GW (G0W0 from r2SCAN) predicts that Ca3MnN3 (space group Cmcm) has a calculated lowest direct bandgap of 1.43 eV, a calculated band gap with SOC of 1.11 eV, a quasiparticle weight at the valence band maximum of 0.69 and a quasiparticle residue at the bottom of the conduction band of 0.72.
r²SCAN gives tetragonal intermetallic ZrAg4Zn5 (space group P4/mmm) an unscreened Drude plasma frequency ħω_p of 6.49 eV, a minimum unscreened ħω_p over polarizations of 5.49 eV, a lowest volume plasmon energy Ep of 12.22 eV, a plasmonic quality factor −ε1/ε2 at 633 nm of 1.5, a solar absorptance of an opaque sample of 26 % and a daylight transmittance of a 10 nm film of 40 %.
r²SCAN gives tetragonal intermetallic MgMnCu4Ga2 (space group P4/mmm) an elastic constant C11 of 207 GPa, an elastic constant C12 of 30.0 GPa, an elastic constant C13 of 102 GPa, an elastic constant C33 of 140 GPa, an elastic constant C44 of 81.1 GPa and an elastic constant C66 of 9.3 GPa.
r2SCAN+U gives trigonal cesium gallium neptunium bromide CsGaNpBr6 (space group P312) a magnetization M of 0.33 μ_B/atom.